{"formula": "SbRh3", "sg": "Pm-3m, cubic", "case": "+1.2% biaxial strain in the (001) plane", "xc": "HSE06", "calculated band-gap energy [eV]": 0.00}
{"formula": "Hf2Si", "sg": "I4/mcm, tetragonal", "case": "+2% uniaxial strain along [110], other dimensions held", "xc": "r2SCAN", "lowest zone-center optical phonon frequency (negative if imaginary) [cm⁻¹]": 104.8}